N2H4 adsorbed on Mo(110)
functional: detailed balance with unit sticking on rev-vdW-DF2
remark: this method missed its lab check on binding energies
lg(k_des/s⁻¹) at T = 200 °C: -0.6
lg(k_des/s⁻¹) at T = 300 °C: 2.5
lg(k_des/s⁻¹) at T = 400 °C: 4.6